Simulation summary

Formula & Symmetry & Case & Method & Result & experiment \\
\hline
mullite-type Al$_{4}$Bi$_{2}$O$_{9}$ & - & - & HSE06 & formation energy from the elements -2.50 eV/atom & - \\
BaAu4Cd4 & P42/nmc & - & r2SCAN+rVV10 & crystal density 10.79 g cm⁻³; energy above the lowest-energy combination of other phases 35 meV/atom; cohesive energy E$_{c}$ 2.88 eV/atom; DOS(E$_{F}$) 0.35 per eV per atom & - \\
HoFeO3 & Pnma & - & r2SCAN+U & MFP above which phonons contribute half of κ$_{L}$ at 600 K from the Boltzmann transport equation with r²SCAN+U 20.0 nm; r2SCAN+U BTE 4ph share of heat-carrying phonon scattering at T = 600 K 16.4 % & - \\
BeHg$_{4}$Se$_{5}$ (210) & I$\bar{4}$ & - & r2SCAN+rVV10 & E$_{surf}$ 0.36 J m-2 & - \\
Ti$_{2}$P (210) & Pnma & - & r2SCAN & E$_{surf}$ 1.96 J m-2 & - \\
chalcopyrite AgAlS2 & I-42d & - & r2SCAN+rVV10 & BTE-calculated LTC along the a axis at 300 K using r2SCAN 1.17 W/m-K; r2SCAN lattice thermal conductivity κ$_{L}$ in the b direction at 300 K from the phonon Boltzmann equation 1.17 W/m-K; phonon thermal conductivity along the c axis at 300 K from r2SCAN Boltzmann transport calculations 1.00 W/m-K; cutoff MFP giving half of the total lattice thermal conductivity at 300 K by the BTE with the r2SCAN meta-GGA 5.1 nm; r2SCAN-BTE orientationally averaged lattice thermal conductivity at 300 K in the isotopically pure limit 1.12 W/m-K; r2SCAN BTE 4ph share of heat-carrying phonon scattering at T = 300 K 32.3 % & - \\
ZnRuO4 & P2/c & - & r2SCAN with the gap of HSE06, with independent particles & film extinction coefficient at 193 nm 1.19; optical constant n of the film at a wavelength of 193 nm 2.18; layer thickness d (OD = 3, λ = 193 nm) 88 nm & - \\
NbMnLaSrO$_{6}$ & P2$_{1}$ & - & HSE06, on the structure from r2SCAN, of the electrons alone, at long wavelengths & refraction index 2.106; n$_{max}$ − n$_{min}$ 0.031 & - \\
Rh$_{12}$Sr$_{2}$As$_{7}$ & P$\bar{6}$ & - & r2SCAN & formation energy from the elements -0.68 eV/atom & - \\
MoScO$_{4}$ & P$\bar{1}$ & spin-unpolarized & r2SCAN & atomic volume 11.5 Å³ per atom & - \\
MoPt2Si3 & Pmc21 & - & r2SCAN & unscreened plasma frequency ω$_{p}$ from the r²SCAN functional 3.62 eV; r2SCAN resistivity of a square wire of width 8 nm at 300 K 29.4 micro-ohm cm; ρ$_{ph}$(77 K) from Ziman's formula with r2SCAN 3.21 micro-ohm cm; τ$_{Drude}$ (300 K, r2SCAN) 17.1 fs; temperature coefficient of the phonon-limited resistivity at 300 K in r2SCAN 0.378 % per K; ρ$_{max}$/ρ$_{min}$ over crystal directions in r2SCAN 2.71 & - \\
1T-platinum disulfide & - & - & r2SCAN+rVV10 & crystal density 7.68 g cm⁻³; energy above the lowest-energy combination of other phases -100 meV/atom; cohesive energy E$_{c}$ 4.51 eV/atom & density = 7.85 g/cm³ (300 K), cohesive energy = 4.25 eV per atom (heats of formation) \\